DFT results

Calculations on gaseous WClBr4 (name: tetrabromochlorotungsten) with ωB97X-D3(BJ) yield a max. bond angle Br-W-Cl of 120 degrees.